Computed values

| formula | symmetry | case | method | result |
|---|---|---|---|---|
| monoclinic Hf₃Ta₃W₂C₈ | P2/m | - | HSE06 | formation enthalpy -0.64 eV per atom |
| monoclinic Ge₆Si₅C₃ | Cm | neutral C_{Ge} (site 3 of 6), 28-atom supercell | rev-vdW-DF2 | average DOS within approximately ±0.4 eV of the Fermi level 0.059 states/eV per atom |
| (010) monoclinic Zr₃Ru₂Si₄ surface | C2/m | 6.0-Å-thick slab | r2SCAN | electron work function 4.26 eV |
| Hf2Ti3Al2C3 | R3m | neutral Hf vacancy (6-fold site), 40-atom cell | PBEsol | average DOS within approximately ±0.4 eV of the Fermi level 0.427 states/eV per atom |
| HCdOF | - | slab model of the (010) surface, approximately 11 Å thick, indexed in the ordered unit cell, with Br on the outermost F sites | PBEsol+D3(BJ) | IP 6.38 eV |
| triclinic GaAlAsSb | P1 | - | MN12-SX | calculated largest E_g near the Fermi energy 1.066 eV; calculated energy gap between occupied and unoccupied states 1.066 eV |
| monoclinic HoH₂O₂Cl | P2₁/m | - | PBEsol | calculated bandgap 0.54 eV |
| B4PAsSb2 | R3m | (11-20) surface, 7.0 Å film | PBEsol | IP 5.08 eV |